Relaxed structures from a DFT study of interstitial N in MgZn3Se4 (P-43m)

They can include metastable forms and reference structures, such as a clean host or a free molecule. Learned potentials proposed many of the starting structures, and made any amorphous part.

A periodic cell (Mg6NSe24Zn18, charge -3), relaxed in r2SCAN:
49
Lattice="-5.7376 -5.7376 5.7376 -5.7376 5.7376 5.7376 -5.7376 0 -11.4751" pbc="T T T"
Se -9.939 -1.545 -7.154
Se -7.27 1.444 -7.236
Mg -5.719 0.009 -5.796
Mg -11.425 -0.086 -5.734
Zn -8.627 2.765 -5.716
Zn -8.267 -3.204 -5.346
Se -10.08 1.461 -4.264
Se -10.318 -4.186 -4.219
Se -7.261 -1.162 -4.227
Se -4.279 1.435 -4.241
Zn -5.763 2.768 -2.864
Zn -11.451 2.963 -2.89
Zn -11.577 -2.758 -2.771
Zn -2.914 -0.053 -2.845
Zn -8.696 0.066 -2.765
Se -12.936 1.497 -1.71
Se -4.331 -1.545 -1.539
Se -15.721 -1.446 -1.459
Se -9.935 4.349 -1.537
Se -7.19 1.467 -1.388
Se -10.149 -1.341 -1.329
Se -7.279 -4.181 -1.157
Mg -5.719 -0.07 -0.023
Zn -8.584 2.959 -0.023
Zn -8.713 -2.756 0.108
Mg -11.725 0.261 0.27
Se -1.514 -1.434 1.415
N -12.867 1.38 1.43
Se -12.947 -1.726 1.459
Se -7.169 -1.451 1.542
Se -9.742 1.49 1.476
Se -4.296 1.456 1.457
Se -7.15 4.29 1.52
Zn -14.042 0.357 2.571
Zn -11.832 2.553 2.553
Zn -5.688 -2.838 2.909
Zn -2.931 -0.055 2.88
Zn -8.514 0.043 2.908
Zn -5.723 2.866 2.907
Se -7.238 -4.267 4.225
Se -10.025 -1.45 4.247
Se -7.143 1.474 4.357
Mg -5.779 -5.705 5.718
Zn -8.642 -2.887 5.7
Zn -8.649 2.91 5.702
Mg -11.49 0.019 5.752
Se -7.285 -1.468 7.156
Se -10.032 1.493 7.179
Zn -8.61 0.043 8.529

A periodic cell (Mg6NSe24Zn18, charge -1), relaxed in r2SCAN with forces of up to 0.25 eV/Å left:
49
Lattice="-5.7376 -5.7376 5.7376 -5.7376 5.7376 5.7376 -5.7376 0 -11.4751" pbc="T T T"
Zn -8.549 0.095 -8.651
Se -7.131 1.543 -7.279
Zn -8.593 2.907 -5.774
Zn -9.05 -2.685 -5.66
Mg -5.881 0.006 -5.683
Mg -11.335 -5.352 -5.596
N -10.449 -3.696 -4.698
Se -10.014 1.517 -4.267
Se -7.368 -1.477 -4.223
Se -4.299 1.412 -4.237
Zn -11.294 -2.876 -3.157
Zn -11.536 2.908 -2.91
Zn -5.865 -2.875 -2.844
Zn -8.698 0.013 -2.792
Zn -2.876 -0.014 -2.83
Zn -14.355 0.054 -2.803
Zn -5.681 2.755 -2.743
Se -4.341 -1.446 -1.462
Se -13.057 1.654 -1.477
Se -10.148 -1.447 -1.445
Se -7.268 1.45 -1.376
Se -7.206 -4.232 -1.268
Se -10.112 4.155 -1.265
Zn -8.734 -2.807 0.046
Mg -11.747 0.054 0.032
Mg -5.764 0.009 0.059
Zn -8.672 2.787 0.153
Se -14.834 0.624 1.339
Se -1.404 -1.319 1.403
Se -4.279 1.526 1.45
Se -7.303 -1.418 1.494
Se -10.145 1.414 1.54
Se -7.231 4.255 1.512
Se -12.853 -1.66 1.582
Zn -5.802 -2.802 2.869
Zn -8.677 0.025 2.937
Zn -5.703 2.91 2.903
Zn -14.181 -0.29 3.365
Se -4.366 -1.261 4.146
Se -7.24 -4.226 4.259
Se -10.049 -1.445 4.344
Se -7.266 1.549 4.272
Mg -5.802 0.098 5.744
Zn -8.585 -2.807 5.76
Zn -8.611 2.976 5.766
Mg -11.453 0.03 5.872
Se -7.248 -1.368 7.21
Se -10 1.564 7.253
Se -10.064 -1.398 10.035

A periodic cell (Mg6NSe24Zn18, charge +1, atomic moments summing to 1.4 μB), relaxed in r2SCAN with forces of up to 0.15 eV/Å left:
49
Lattice="-5.7376 -5.7376 5.7376 -5.7376 5.7376 5.7376 -5.7376 0 -11.4751" pbc="T T T"
Se -7.186 1.462 -7.327
Zn -8.6 2.945 -6.03
Zn -8.6 -2.828 -5.814
Mg -5.831 0.05 -5.715
Se -10.021 -4.245 -4.351
Se -9.916 1.615 -4.364
Se -7.254 -1.458 -4.286
Se -12.904 -1.383 -4.296
Zn -11.488 2.907 -2.975
Zn -5.776 -2.863 -2.914
Zn -11.472 -2.831 -2.949
Zn -2.878 -0.007 -2.881
Zn -8.63 0.06 -2.945
Zn -5.473 2.624 -2.547
Se -12.973 1.533 -1.575
Se -4.317 -1.457 -1.522
Se -9.996 -1.447 -1.549
Se -7.235 -4.174 -1.396
Se -7.265 1.449 -1.413
Se -10.11 4.282 -1.434
Mg -11.609 -0.063 -0.197
Zn -8.641 -2.751 0.036
Mg -5.748 -0.028 0.017
Zn -8.721 2.845 0.041
N -13.015 -1.468 0.446
Se -1.496 -1.447 1.396
Se -10.157 1.379 1.421
Se -4.273 1.493 1.419
Se -7.282 4.25 1.431
Se -10.021 -4.245 1.452
Se -7.237 -1.429 1.504
Se -12.908 -1.377 2.187
Zn -2.898 -0.006 2.796
Zn -5.783 2.859 2.793
Zn -5.756 -2.846 2.872
Zn -8.656 0.035 2.852
Zn -14.661 0.317 3.157
Se -7.234 -4.249 4.241
Se -4.283 -1.428 4.238
Se -7.236 1.498 4.225
Se -9.97 -1.424 4.361
Mg -5.764 -5.735 5.676
Mg -5.701 0.098 5.702
Zn -8.636 2.898 5.672
Zn -8.535 -2.841 5.78
Mg -11.53 0.017 5.778
Se -10.051 1.538 7.153
Zn -8.641 0.069 8.512
Se -10.073 -1.404 9.861

A periodic cell (Mg6NSe24Zn18, charge +3), relaxed in r2SCAN with forces of up to 0.33 eV/Å left:
49
Lattice="-5.7376 -5.7376 5.7376 -5.7376 5.7376 5.7376 -5.7376 0 -11.4751" pbc="T T T"
Se -7.178 -1.437 -9.984
Zn -8.549 0.04 -8.586
Se -9.98 -1.433 -7.187
Se -7.219 1.505 -7.146
Zn -8.124 -2.454 -6.06
Se -10.323 -4.584 -5.61
Mg -11.417 0.035 -5.648
Mg -5.705 0.103 -5.648
Zn -8.523 2.924 -5.588
Se -12.827 -1.508 -4.181
Se -7.131 -1.418 -4.176
Se -9.936 1.495 -4.22
N -10.205 -4.465 -3.932
Zn -3.095 0.015 -2.981
Zn -11.375 2.925 -2.894
Zn -11.368 -3.051 -2.848
Zn -14.261 -0.04 -2.848
Zn -8.597 0.029 -2.791
Se -7.229 -4.239 -1.495
Se -9.97 -1.536 -1.496
Se -12.847 1.466 -1.489
Se -4.178 -1.468 -1.363
Se -7.186 1.519 -1.415
Se -10.031 4.34 -1.407
Se -15.745 -1.292 -1.238
Zn -8.506 -2.794 0.01
Mg -11.397 -0.033 0.016
Mg -5.717 0.047 0.037
Zn -8.622 2.891 0.018
Se -9.997 -4.095 1.515
Se -7.145 -1.432 1.54
Se -9.956 1.473 1.49
Se -4.198 1.505 1.505
Se -12.967 -1.322 1.55
Se -7.204 4.327 1.576
Zn -5.782 2.71 2.763
Zn -5.705 -2.853 2.88
Zn -8.567 0.047 2.908
Zn -14.5 0.105 2.882
Zn -11.407 2.828 2.889
Zn -11.514 -2.751 2.958
Se -9.93 -1.436 4.324
Se -7.18 1.558 4.392
Se -7.04 -4.265 4.482
Mg -6.94 4.582 4.678
Mg -11.506 0.004 5.704
Zn -8.554 -2.776 5.831
Zn -8.681 2.778 6.042
Se -10.063 1.354 7.32

A periodic cell (Mg6NSe24Zn18, charge -2, atomic moments summing to 0.7 μB), relaxed in r2SCAN:
49
Lattice="-5.7376 -5.7376 5.7376 -5.7376 5.7376 5.7376 -5.7376 0 -11.4751" pbc="T T T"
Se -7.211 1.456 -7.272
Se -9.921 -1.536 -7.155
Mg -11.443 -5.692 -5.755
Mg -5.688 0.037 -5.793
Zn -8.627 2.76 -5.769
Zn -8.183 -3.105 -5.462
Se -10.08 1.471 -4.298
Se -10.083 -4.212 -4.241
Se -7.251 -1.143 -4.223
Se -4.271 1.444 -4.206
Zn -6.148 -3.072 -3.082
Zn -11.44 2.977 -2.921
Zn -11.463 -2.791 -2.813
Zn -2.906 -0.052 -2.807
Zn -8.725 0.098 -2.768
Zn -5.777 2.744 -2.812
Se -12.933 1.492 -1.739
Se -15.721 -1.458 -1.485
Se -4.354 -1.529 -1.52
Se -9.944 4.349 -1.538
Se -10.131 -1.346 -1.337
Se -7.252 1.466 -1.347
Se -7.279 -4.188 -1.151
Mg -5.739 -0.058 -0.001
Zn -8.685 2.943 0.01
Zn -8.72 -2.753 0.132
Mg -11.793 0.173 0.173
Se -1.485 -1.409 1.398
N -12.837 1.4 1.427
Se -12.951 -1.749 1.465
Se -9.947 1.48 1.492
Se -4.293 1.453 1.463
Se -7.209 4.257 1.523
Se -7.211 -1.424 1.559
Zn -13.946 0.257 2.636
Zn -5.697 -2.819 2.913
Zn -8.619 0.043 2.918
Zn -2.912 -0.048 2.875
Zn -5.739 2.855 2.89
Se -7.211 -4.265 4.251
Se -10.055 -1.469 4.277
Se -7.187 1.47 4.323
Zn -8.634 -2.892 5.717
Mg -5.707 -0.076 5.707
Zn -8.644 2.924 5.699
Mg -11.502 -0.004 5.794
Se -7.23 -1.502 7.165
Se -10.032 1.502 7.182
Zn -8.621 0.007 8.506

A periodic cell (Mg6NSe24Zn18, atomic moments summing to 0.7 μB), relaxed in r2SCAN with forces of up to 0.11 eV/Å left:
49
Lattice="-5.7376 -5.7376 5.7376 -5.7376 5.7376 5.7376 -5.7376 0 -11.4751" pbc="T T T"
Se -7.192 1.423 -7.336
Zn -8.572 2.898 -5.956
Zn -8.601 -2.829 -5.807
Mg -5.807 0.033 -5.732
Se -9.989 -4.257 -4.33
Se -7.252 -1.453 -4.282
Se -12.908 -1.412 -4.288
Se -9.935 1.57 -4.345
Zn -11.472 2.916 -2.97
Zn -11.464 -2.856 -2.922
Zn -5.773 -2.874 -2.912
Zn -8.658 0.016 -2.908
Zn -2.91 0.022 -2.876
Zn -5.678 2.703 -2.615
Se -12.969 1.56 -1.585
Se -4.316 -1.459 -1.509
Se -10.04 -1.445 -1.501
Se -10.084 4.297 -1.459
Se -7.244 -4.153 -1.377
Se -7.288 1.399 -1.391
Mg -11.668 -0.039 -0.128
Mg -5.764 -0.042 0.025
Zn -8.681 2.886 0.007
Zn -8.668 -2.765 0.058
N -13.097 -1.45 0.338
Se -10.101 1.462 1.389
Se -4.29 1.483 1.423
Se -7.277 4.296 1.435
Se -10.07 -4.231 1.48
Se -7.253 -1.431 1.526
Se -12.618 -1.148 2.085
Zn -8.704 0.044 2.848
Zn -2.893 -0.017 2.785
Zn -5.799 2.87 2.791
Zn -5.768 -2.852 2.875
Zn -14.501 0.189 3.064
Se -4.292 -1.43 4.236
Se -7.244 1.484 4.221
Se -7.229 -4.257 4.257
Se -9.988 -1.448 4.357
Mg -5.719 0.083 5.708
Zn -8.636 2.881 5.676
Zn -8.558 -2.845 5.773
Mg -11.515 0.035 5.759
Se -7.222 4.284 7.115
Se -10.039 1.526 7.179
Zn -8.631 0.038 8.548
Se -10.073 -1.445 9.867
Mg -11.462 0.001 11.412

A periodic cell (Mg6NSe24Zn18, charge +2, atomic moments summing to 0.7 μB), relaxed in r2SCAN with forces of up to 0.26 eV/Å left:
49
Lattice="-5.7376 -5.7376 5.7376 -5.7376 5.7376 5.7376 -5.7376 0 -11.4751" pbc="T T T"
Se -7.177 1.482 -7.319
Zn -8.601 -2.769 -5.864
Zn -8.558 2.925 -5.931
Mg -5.784 0.028 -5.786
Se -10.073 -4.147 -4.405
Se -9.925 1.551 -4.365
Se -7.222 -1.451 -4.33
Zn -11.553 -2.774 -2.979
Zn -8.653 -0.003 -2.951
Zn -11.502 2.859 -3.019
Zn -5.742 -2.815 -2.931
Zn -2.833 -0.037 -2.891
Zn -8.997 -5.137 -2.57
Zn -5.392 2.404 -2.516
Se -12.972 1.53 -1.56
Se -9.947 4.272 -1.593
Se -10.071 -1.439 -1.525
Se -4.289 -1.448 -1.523
Se -7.214 -4.108 -1.398
Se -7.253 1.361 -1.414
Mg -11.688 -0.075 -0.105
Mg -0.035 -0.002 -0.064
Zn -8.655 -2.694 0.035
Zn -8.648 2.814 0.05
Mg -5.708 -0.065 0.055
N -13.059 -1.472 0.741
Se -9.971 -4.299 1.398
Se -1.489 -1.451 1.403
Se -10.159 1.411 1.398
Se -4.263 1.505 1.419
Se -7.233 4.232 1.431
Se -7.244 -1.422 1.512
Se -13.046 -1.458 2.446
Zn -5.753 -2.856 2.849
Zn -2.885 0.006 2.792
Zn -8.644 0.079 2.815
Zn -5.739 2.857 2.832
Se -7.232 -4.245 4.222
Se -10.055 -1.43 4.229
Se -4.297 -1.411 4.195
Se -7.242 1.507 4.217
Zn -8.572 -2.853 5.728
Mg -5.723 0.081 5.669
Zn -8.628 2.894 5.676
Mg -11.531 0.022 5.761
Se -7.241 -1.362 7.124
Se -10.053 1.528 7.139
Zn -8.658 0.079 8.518
Se -10.018 -1.415 9.92

A periodic cell (Mg6NSe24Zn18, charge +2, atomic moments summing to 0.7 μB), relaxed in r2SCAN with forces of up to 0.10 eV/Å left:
49
Lattice="-5.7376 -5.7376 5.7376 -5.7376 5.7376 5.7376 -5.7376 0 -11.4751" pbc="T T T"
Se -7.147 1.531 -7.299
Se -9.877 -1.445 -7.193
Zn -8.46 -2.91 -5.864
Mg -5.618 0.108 -5.894
Zn -8.575 2.897 -5.835
Se -9.969 -4.297 -4.488
Se -7.075 -1.419 -4.47
Se -9.947 1.505 -4.339
Se -12.911 4.28 -4.263
Se -4.399 1.367 -4.024
Zn -11.554 -3.008 -3.185
Zn -8.372 0.134 -3.137
Zn -11.419 2.882 -2.918
Zn -2.848 -0.071 -2.727
Zn -5.806 2.933 -2.727
Se -9.752 -1.661 -1.861
Se -7.389 -4.056 -1.799
Se -12.795 1.383 -1.545
Se -9.928 4.293 -1.54
Se -4.292 -1.538 -1.409
Se -7.242 1.447 -1.434
N -8.58 -2.848 -1.015
Mg -11.32 -0.101 -0.088
Mg -5.738 -0.006 0.004
Zn -8.602 2.904 -0.002
Zn -8.595 -2.84 0.928
Se -12.846 -1.497 1.387
Se -9.969 1.429 1.427
Se -4.276 1.478 1.447
Se -7.248 4.32 1.467
Se -7.077 -1.313 1.757
Zn -14.443 -0.116 2.587
Zn -11.324 3.027 2.652
Zn -2.835 0.03 2.818
Zn -5.721 2.901 2.816
Zn -5.633 -2.885 3.025
Zn -8.619 0.131 3.033
Se -7.245 -4.225 4.299
Se -10.105 -1.336 4.329
Se -7.159 1.568 4.308
Mg -5.778 5.681 5.638
Zn -8.675 -2.822 5.739
Mg -5.673 0.024 5.67
Mg -11.594 0.148 5.787
Zn -8.579 2.861 5.813
Se -7.193 -1.415 7.115
Se -10.025 1.496 7.241
Zn -8.586 -0.006 8.57
Se -9.98 -1.46 9.943

A periodic cell (Mg6NSe24Zn18, charge +2, atomic moments summing to 0.7 μB), relaxed in r2SCAN with forces of up to 0.11 eV/Å left:
49
Lattice="-5.7376 -5.7376 5.7376 -5.7376 5.7376 5.7376 -5.7376 0 -11.4751" pbc="T T T"
Mg -5.757 -0.025 -11.417
Se -7.226 -1.454 -9.922
Zn -8.562 0.01 -8.462
Se -7.134 1.489 -7.174
Zn -8.706 -2.973 -5.852
Mg -5.661 -0.085 -5.863
Zn -8.576 2.872 -5.758
Se -7.255 -1.526 -4.512
Se -10.018 -4.29 -4.263
Se -10.012 1.484 -4.335
Zn -8.679 -0.146 -3.143
Zn -2.853 0.142 -3.04
Zn -11.485 -2.867 -2.909
Zn -11.466 2.805 -2.871
Se -4.617 -1.182 -1.756
Se -7.005 1.236 -1.804
Se -9.995 -1.422 -1.562
Se -7.18 -4.249 -1.536
Se -12.968 1.436 -1.526
Se -9.881 4.143 -1.53
Se -15.728 -1.419 -1.402
N -5.802 0.054 -1.05
Zn -8.582 -2.808 -0.17
Mg -11.48 -0.003 -0.068
Zn -8.614 2.854 0.088
Mg -5.681 -0.083 0.908
Se -9.968 -4.253 1.257
Se -12.914 -1.468 1.438
Se -9.998 1.424 1.461
Se -7.216 4.245 1.501
Se -7.403 -1.617 1.652
Se -4.158 1.623 1.707
Zn -11.317 -2.818 2.649
Zn -11.636 2.819 2.633
Zn -14.316 -0.006 2.825
Zn -5.821 -2.959 2.98
Zn -8.734 -0.036 2.994
Zn -5.749 2.967 3.012
Se -4.348 -1.476 4.247
Se -7.284 -4.364 4.333
Se -10.099 -1.545 4.327
Se -7.322 1.535 4.289
Zn -8.605 -2.87 5.743
Mg -11.541 -0.005 5.717
Mg -5.792 0.025 5.717
Zn -8.508 2.723 6.02
Se -7.221 -1.459 7.186
Se -10.115 1.447 7.239
Zn -8.631 -0.032 8.582

A periodic cell (Mg6NSe24Zn18, charge -1), relaxed in r2SCAN with forces of up to 0.19 eV/Å left:
49
Lattice="-5.7376 -5.7376 5.7376 -5.7376 5.7376 5.7376 -5.7376 0 -11.4751" pbc="T T T"
Se -7.157 -1.451 -9.946
Zn -8.599 -0.009 -8.56
Se -7.156 1.435 -7.214
Se -9.927 -1.489 -7.127
Mg -5.763 -0.129 -5.761
Zn -8.531 -2.955 -5.724
Mg -11.365 0.012 -5.666
Zn -8.525 2.85 -5.747
Se -9.985 -4.35 -4.306
Se -7.173 -1.548 -4.224
Se -4.325 1.275 -4.248
Se -9.883 1.471 -4.218
Zn -11.562 -2.935 -3.026
Zn -2.865 -0.059 -2.775
Zn -8.492 -0.033 -2.787
Zn -14.312 0.069 -2.83
Zn -11.423 2.833 -2.849
Se -10.078 -1.588 -1.683
Se -9.935 4.221 -1.466
Se -15.665 -1.445 -1.435
Se -12.8 1.399 -1.401
Se -7.07 1.464 -1.404
Se -4.311 -1.433 -1.304
Zn -8.781 -3.378 -0.267
Mg -0.025 0 -0.051
Zn -8.525 2.827 0.043
Mg -11.148 -0.066 0.075
Mg -5.857 -0.122 0.379
Se -8.097 -1.338 0.601
Se -12.809 -1.513 1.401
Se -4.218 1.492 1.514
Se -7.147 4.279 1.521
Se -9.837 1.495 1.628
N -6.771 -1.025 2.025
Zn -5.864 -2.541 2.806
Zn -14.294 -0.138 2.769
Zn -11.397 -2.893 2.879
Zn -11.372 2.873 2.923
Zn -5.661 2.895 2.917
Zn -8.165 -0.075 3.044
Se -7.183 -4.219 4.219
Se -9.906 -1.444 4.226
Se -12.849 1.269 4.152
Se -7.079 1.593 4.452
Zn -8.612 -2.889 5.705
Mg -11.369 -0.031 5.774
Zn -8.614 2.899 5.841
Se -7.247 -1.426 7.16
Se -10.059 1.557 7.298

A periodic cell (Mg6NSe24Zn18, charge -3), relaxed in r2SCAN:
49
Lattice="-5.7376 -5.7376 5.7376 -5.7376 5.7376 5.7376 -5.7376 0 -11.4751" pbc="T T T"
Zn -8.507 -0.047 -8.523
Se -7.074 1.513 -7.306
Se -9.451 -1.66 -6.997
Mg -5.713 -0.058 -5.812
Zn -8.522 2.854 -5.79
Zn -8.145 -3.07 -5.623
Se -10.025 1.391 -4.539
Se -9.861 -4.385 -4.397
Se -4.303 1.377 -4.266
Se -12.831 4.291 -4.251
Se -7.113 -1.395 -4.181
Zn -11.536 -2.929 -3.283
Zn -11.345 2.757 -2.999
Zn -14.164 0.014 -2.946
Zn -8.661 0.083 -2.94
Zn -5.828 2.79 -2.856
Zn -5.675 -2.646 -2.687
Zn -2.962 -0.054 -2.738
Se -10.161 -1.612 -1.904
Se -15.613 -1.445 -1.557
Se -9.955 4.251 -1.568
Se -12.618 1.283 -1.474
Se -7.234 1.453 -1.435
Se -4.451 -1.256 -1.104
Zn -8.851 -3.039 -0.279
Zn -8.635 2.851 0.026
Mg -10.944 -0.107 0.068
Se -8.472 -0.943 0.713
Mg -6.01 -0.389 1.078
Se -12.802 -1.463 1.362
Se -7.224 4.333 1.511
Se -4.268 1.437 1.614
Se -10.102 1.759 1.598
Zn -14.229 -0.073 2.805
Zn -5.778 2.897 2.939
N -6.271 -0.966 3.021
Zn -5.585 -2.733 3.112
Zn -8.172 -0.68 3.075
Se -7.203 -4.322 4.298
Se -10.075 -1.56 4.329
Se -12.9 1.437 4.254
Se -7.355 1.681 4.306
Mg -5.809 -0.265 4.899
Zn -8.692 -2.99 5.764
Mg -11.43 0.036 5.807
Zn -8.643 2.992 5.815
Se -7.201 -1.425 6.908
Se -9.992 1.52 7.306
Mg -11.398 -0.064 11.391

A periodic cell (Mg12NSe48Zn36, charge -1), relaxed in r2SCAN:
97
Lattice="5.7376 11.4751 5.7376 5.7376 5.7376 -11.4751 -5.7376 11.4751 -5.7376" pbc="T T T"
Zn 2.878 17.243 -14.299
Se 1.461 15.745 -12.942
Mg 5.726 5.757 -11.458
Zn 2.863 14.325 -11.491
Mg 0.022 17.221 -11.456
Zn 2.893 20.098 -11.465
Se 4.301 9.941 -10.096
Se 1.45 12.874 -10.092
Se -1.532 15.754 -10.081
Se 4.271 15.719 -10.016
Se 1.51 18.678 -9.995
Se 7.189 18.692 -10.002
Se 4.255 21.544 -10.022
Se 7.184 24.414 -10.009
Zn -0.121 14.253 -8.779
Zn 2.857 11.364 -8.741
Zn 2.873 5.768 -8.59
Zn 0.026 8.613 -8.607
Zn 5.764 8.62 -8.612
Zn 5.755 14.362 -8.587
Zn 2.901 17.184 -8.557
Zn 8.541 17.189 -8.572
Zn 0.038 20.06 -8.58
Zn 5.685 20.091 -8.609
Zn 2.791 23.017 -8.648
Zn 5.717 25.827 -8.617
Se 4.317 12.751 -7.366
Se 1.343 15.613 -7.435
Se 4.307 7.219 -7.205
Se 1.509 9.992 -7.218
Se 7.244 10.013 -7.22
Se -1.494 12.91 -7.243
Se 4.314 18.678 -7.174
Se 1.476 21.502 -7.203
Se 7.21 21.475 -7.245
Se 4.239 24.422 -7.234
Se 7.12 15.781 -7.118
Zn 2.662 13.862 -6.031
Mg -0.084 11.367 -5.792
Zn 8.588 20.041 -5.793
Mg 5.697 22.907 -5.803
Mg 0.051 5.765 -5.689
Zn 2.913 8.609 -5.727
Zn -2.907 8.655 -5.685
Mg 5.78 11.466 -5.725
Zn -2.829 14.348 -5.742
Zn 8.563 14.343 -5.736
Mg 0.26 17.134 -5.683
Zn 2.86 20.05 -5.728
Mg 5.578 17.095 -5.417
Se 3.337 15.911 -5.172
Se 4.313 9.991 -4.256
Se 1.374 12.76 -4.286
Se -4.244 12.952 -4.267
Se -1.406 15.748 -4.297
Se 9.993 15.754 -4.272
Se 7.221 18.7 -4.272
Se 4.269 21.48 -4.269
Se 1.532 7.22 -4.226
Se -1.491 9.999 -4.204
Se 7.089 13.062 -4.239
Se 1.557 18.708 -4.149
N 4.661 16.217 -3.761
Zn 5.548 14.691 -2.953
Zn 0.036 8.607 -2.85
Zn 2.886 11.436 -2.863
Zn 0.057 14.341 -2.907
Zn -2.82 17.216 -2.888
Zn 0.013 20.101 -2.894
Zn 2.833 22.927 -2.893
Zn 2.935 5.747 -2.822
Zn 3.245 17.154 -2.743
Se 4.262 13.009 -1.56
Se 1.491 4.257 -1.48
Se -1.456 7.194 -1.483
Se -1.428 12.964 -1.457
Se 1.54 15.76 -1.527
Se 7.219 15.79 -1.457
Se -1.471 18.711 -1.469
Se 4.391 7.139 -1.4
Se 1.509 9.977 -1.436
Se 1.445 21.505 -1.448
Se 4.344 18.806 -1.325
Mg 5.683 11.505 -0.061
Mg 0.028 17.205 -0.061
Mg 0.03 5.739 -0.017
Zn 2.941 8.557 0.003
Mg 0.015 11.457 0.005
Zn 2.848 14.319 -0.03
Zn 8.554 14.333 -0.046
Se 7.179 12.927 1.433
Se 4.271 15.736 1.446
Se 1.491 7.203 1.468
Se 4.251 10.037 1.47
Zn 5.737 14.342 2.847
Zn 2.876 17.206 2.844
Se 4.269 12.924 4.237

A periodic cell (Mg12NSe48Zn36, charge +1, atomic moments summing to 1.4 μB), relaxed in r2SCAN:
97
Lattice="5.7376 11.4751 5.7376 5.7376 5.7376 -11.4751 -5.7376 11.4751 -5.7376" pbc="T T T"
Se 1.439 18.708 -15.75
Zn 2.878 22.945 -14.314
Zn 2.59 17.523 -14.019
Se 4.271 12.906 -12.876
Se 1.419 15.743 -12.876
Se 4.284 18.76 -12.834
Mg 5.761 11.432 -11.409
Zn 2.877 14.357 -11.414
Mg 5.745 17.225 -11.398
Mg -0.037 17.253 -11.412
Zn 2.864 20.177 -11.38
Se 4.242 9.992 -9.998
Se 1.463 12.941 -10.008
Se 7.211 12.937 -9.976
Se -1.479 15.733 -10.003
Se 4.269 15.749 -9.972
Se 1.47 18.71 -9.977
Se 7.221 18.707 -9.987
Se 4.314 21.548 -9.978
Zn 5.747 25.832 -8.658
Zn 5.705 8.632 -8.589
Zn 2.874 11.485 -8.609
Zn 5.734 14.332 -8.579
Zn 0.015 14.357 -8.614
Zn 2.866 17.232 -8.578
Zn 8.602 17.213 -8.589
Zn 5.752 20.109 -8.587
Zn 2.877 22.982 -8.593
Se 4.263 7.199 -7.206
Se 1.498 9.969 -7.244
Se 7.202 10.004 -7.19
Se 4.253 12.933 -7.195
Se -1.504 12.98 -7.243
Se 1.466 15.738 -7.204
Se 7.202 15.743 -7.203
Se 4.277 18.701 -7.205
Se 1.476 21.502 -7.21
Se 7.229 21.526 -7.222
Se 4.3 24.452 -7.223
Mg -0.087 11.389 -5.901
Zn 8.601 20.085 -5.768
Mg 5.734 22.96 -5.753
Zn 2.902 8.628 -5.741
Mg 5.732 11.48 -5.729
Zn 2.8 14.279 -5.729
Zn 8.599 14.341 -5.744
Zn -2.854 14.369 -5.738
Mg 0.005 17.2 -5.733
Mg 5.708 17.19 -5.744
Mg 11.457 17.204 -5.748
Zn 2.865 20.089 -5.747
N -1.495 9.979 -5.255
Se 1.503 7.179 -4.282
Se 4.268 10.009 -4.255
Se 1.353 12.844 -4.303
Se 7.208 12.946 -4.272
Se -1.474 15.743 -4.258
Se 4.23 15.696 -4.303
Se 9.999 15.752 -4.279
Se 1.47 18.679 -4.281
Se 7.212 18.668 -4.32
Se 4.272 21.491 -4.282
Se -1.396 10.082 -3.517
Zn 2.858 11.488 -2.895
Zn -0.003 14.341 -2.885
Zn 5.724 14.34 -2.891
Zn 2.857 17.174 -2.91
Zn 8.595 17.219 -2.887
Zn -0.008 20.059 -2.887
Zn 5.766 20.074 -2.929
Zn 2.859 22.989 -2.933
Zn 2.894 5.703 -2.844
Zn 5.731 8.617 -2.838
Zn 0.317 8.333 -2.554
Se 4.305 18.635 -1.556
Se 1.457 4.267 -1.464
Se 4.266 7.201 -1.452
Se 4.247 12.95 -1.49
Se 1.455 15.744 -1.479
Se 7.196 15.75 -1.498
Se -1.455 18.684 -1.458
Se 1.433 21.534 -1.545
Se 1.545 10.029 -1.369
Zn 2.907 20.119 -0.245
Mg 5.729 11.49 -0.025
Zn 2.861 14.352 -0.016
Zn 8.606 14.362 -0.04
Mg 5.731 17.201 -0.017
Mg 0.062 17.269 0.015
Zn 2.933 8.579 0.083
Se 7.196 12.976 1.423
Se 1.586 18.799 1.419
Se 4.291 10.03 1.487
Se 4.269 15.748 1.452
Zn 2.881 17.229 2.823
Zn 5.733 14.346 2.851
Se 4.282 12.952 4.261
